Crystal; Space group; System; Theory; Remark; Result
diffusion of the pair of substitutional O and a vacancy on N sites along the Σ5 (310)[001] symmetric tilt grain boundary in rock-salt TiN; -; -; GGA-PBEsol; not checked against measurements; "E_m along [001] 3.23 eV; E_m along [1-30] 2.82 eV; migration barrier along the easiest direction, referenced to bulk -0.54 eV; migration barrier in the easiest direction minus the bulk's, plus the segregation energy -1.58 eV"
gas-phase ligand-exchange reaction SiH(CH3)3 + SiCl(CH3)3 → SiHCl(CH3)2 + Si(CH3)4; -; -; ωB97X-D3(BJ); -; "S(TS) − ΣS(isolated starting reactants) at 298 K and 1 bar for step 2 of 2 on the singlet path -168.1 J/(mol K); ZPE correction to the TS enthalpy relative to the isolated reactants (singlet surface, step 2 of 2) 2.3 kJ/mol"
amorphous GeSe; -; reaction Ge-Se + H2 → Ge-H + H-Se of one molecule with one Ge-Se bond, at one 2.4 Å bond picked as typical, with the attacked Ge bonded to 2 Se and 2 Ge, and the leaving Se to 2 Ge at an angle of 96° to the bond; transition-state theory on r2SCAN+rVV10; "not checked against measurements; a learned potential made the glass; no tunnelling or back reaction"; common logarithm of the preexponential factor A in s⁻¹ (T = 900 °C, zero-point contribution included) 11.9
hydroxylated monoclinic HfO2(-111) surface bearing 2.3 terminal OH and 2.3 bridging OH per nm²; -; "reaction O-H* + O-SiH(NMe2)2* → (O)2SiH(NMe2)* + HNMe2 (later ligand exchange; following O-H* + SiH(NMe2)3 → O-SiH(NMe2)2* + HNMe2; the grafted Si is bonded to one O of the surface), periodic cell with a 1.31 nm² cross section"; r2SCAN+rVV10; other bonds change too; "out-of-plane dipole moment change per cell from the starting surface to the transition state (outward positive) 0.09 e Å; post-reaction HOMO level of the slab relative to E_vac (any gaseous by-product removed) -6.42 eV; vacuum-referenced LUMO level of the slab after the step and desorption of any gaseous product -1.64 eV; difference in surface-normal dipole per cell, reacted surface without any gaseous product minus the step's starting surface (positive towards the vacuum) -0.02 e Å"
Ru; P63/mmc, No. 194; atomic B adsorbate on the (0001)-oriented surface, unreconstructed vicinal (01-19), ⟨terrace width⟩ = 10.5 Å, A-B alternating steps, B step close-packed with triangular microfacet, linear density one B per 8.1 Å of step, B at the step, hcp-hollow site, with 1 and 2 Ru neighbours at the step foot and terrace respectively; GGA-PBEsol; -; "Δz above the unrelaxed step-edge atoms -0.73 angstrom; lateral distance from the unrelaxed step edge (positive towards the lower terrace) 2.02 angstrom; shortest boron-ruthenium distance 2.01 angstrom"
RuCl4 adsorbed on Ru/Si-terminated CsCl-type RuSi(110) precovered with 16.5 Ru per nm²; -; 0.97 nm² cell; rev-vdW-DF2; "this method missed its lab check on clean surfaces; the program warned about an electronic state; an adsorbed state may be short-lived; it may split as it lands"; "adsorption energy E_ads (negative = bound) -7.12 eV; change in E_ads with respect to the pristine surface (positive = less strongly bound) -2.77 eV"
antipolar orthorhombic (Pbca) Hf0.5Zr0.5O2 with N on 3.12% of the anion sites and F on 3.12% of the anion sites; -; zero pressure, one Hf16Zr16O60N2F2 SQS; LDA; not checked against measurements; energy relative to the polar orthorhombic Pca2_1 phase -14.5 meV per formula unit
amorphous mixed oxide of indium, gallium and zinc in the atomic proportions 2:1:3; -; "O atom (bonded to 1 In, 1 Ga and 2 Zn; 3.19 Å from the defect) at an O vacancy holding one H (charge -1; as H on metal; the missing O was bonded to 1 In and 3 Zn; nearest metals Zn at 2.0 Å, Zn at 2.2 Å, In at 2.2 Å, Zn at 2.4 Å and Zn at 3.2 Å)"; HSE06 on r2SCAN geometries; "such values missed their lab check; a learned potential made the glass; it may ionize in a larger cell; metals trap two of the electrons, and in HSE06 such forms are almost never as stable as charge +1"; C_Q (e²qQ/h) of ¹⁷O 4.64 MHz